Simulation summary

formula  method  remark  result
R-3m PdCoO2(01-12) on F-43m ErNiSb(110)  r²SCAN+rVV10  this method failed a lab check: work of separation  work of separation 2.82 J/m^2
tetragonal Ti<sub>2</sub>N(110) on top of cubic Mo<sub>3</sub>Si(111)  r²SCAN+rVV10  -  work of separation 4.94 J/m^2; minimum distance across the interface d<sub>min</sub> 2.42 angstrom; contact potential difference -0.583 eV
P63/mmc Ti3Al(0001) on I4/mcm Nb5Si3(101)  r²SCAN+rVV10  -  work of separation 4.20 J/m^2; minimum distance across the interface d<sub>min</sub> 2.60 angstrom; contact potential difference 0.387 eV
rhombohedral Ba<sub>3</sub>V<sub>2</sub>O<sub>8</sub>(0001) on top of cubic SrS(100)  r²SCAN+rVV10  -  work of separation 0.436 J/m^2; minimum distance across the interface d<sub>min</sub> 2.74 angstrom; dipole potential step across the interface -1.68 eV
cubic Ac(111) on top of hexagonal AlN(10-10)  r²SCAN+rVV10  this method failed a lab check: work of separation  work of separation 2.02 J/m^2
cubic K<sub>2</sub>SnCl<sub>6</sub>(100) on top of tetragonal CaO<sub>2</sub>(001), fit 2  r²SCAN+rVV10  -  work of separation 0.188 J/m^2; minimum distance across the interface d<sub>min</sub> 2.87 angstrom; dipole potential step across the interface -0.104 eV
Pnma NdScO3(001) on Pm-3m BaSnO3(110)  r²SCAN+rVV10  -  work of separation 3.19 J/m^2; minimum distance across the interface d<sub>min</sub> 2.07 angstrom; dipole potential step across the interface -0.485 eV
hexagonal Ti(10-11) on top of orthorhombic BaMgF<sub>4</sub>(010)  r²SCAN+rVV10  this method failed a lab check: work of separation  work of separation 0.818 J/m^2